DFT results

NC–Si–O–Si–H surface dimer under +2% strain; VASP (PBE, half hole); N 1s BE shift: -1.20 eV; Si 2p XPS shift of the left-hand atom: 1.34 eV
H2N–Si(NH)–Si–H dimers at +1.5% strain; Quantum ESPRESSO (PBE, equivalent core); N 1s BE shift: 0.15 eV; Si 2p XPS shift of the left-hand atom: 0.84 eV; Si 2p binding energy shift of the right atom: 0.07 eV
H₃CO–Si(NH)–O–Si–CH₃ surface dimer; r2SCAN ΔSCF with a full core hole; N 1s BE shift: -1.01 eV; Si 2p binding energy shift of the right atom: 1.21 eV
H3C–Si–O–Si(NH)–SH dimers; r2SCAN ΔSCF with a full core hole; N 1s BE shift: -0.91 eV; Si 2p binding energy shift of the right atom: 1.76 eV
H₂N–Si(CH₂)–O–Si–H surface dimer under +1.5% strain; Quantum ESPRESSO (PBE, equivalent core); N 1s BE shift: 0.24 eV
F–Si–CH2–Si(NH)(O)–H dimers at +2% strain; r2SCAN ΔSCF with a full core hole; N 1s BE shift: -0.72 eV; Si 2p binding energy shift of the right atom: 2.04 eV
F–Si–O–Si(NH)(O)–OCH₃ dimer structure; r2SCAN ΔSCF with a full core hole; N 1s BE shift: -0.67 eV; Si 2p binding energy shift of the right atom: 2.98 eV
NC–Si(NH)–O–Si–Br dimers at +1% strain; VASP (PBE, initial state); N 1s BE shift: -0.53 eV; Si 2p XPS shift of the left-hand atom: 0.60 eV; Si 2p binding energy shift of the right atom: 0.94 eV
H₂N–Si–Si–Br dimer under +1.5% strain; Quantum ESPRESSO (PBE, equivalent core); N 1s BE shift: -0.26 eV
−1% strained surface of F–Si–O–Si(NH)–NH₂ dimers; r2SCAN ΔSCF with a full core hole; N 1s BE shift: 0.21 eV; Si 2p XPS shift of the left-hand atom: 2.02 eV
HS-Si(O)-NH-Si-CN dimer configuration at an applied strain of +0.5%; VASP (PBE, half hole); N 1s BE shift: -0.83 eV; Si 2p binding energy shift of the right atom: 1.24 eV
H3CO–Si–Si(NH)–OH dimers at +1.5% strain; Quantum ESPRESSO (PBE, equivalent core); N 1s BE shift: -1.23 eV; Si 2p binding energy shift of the right atom: 0.93 eV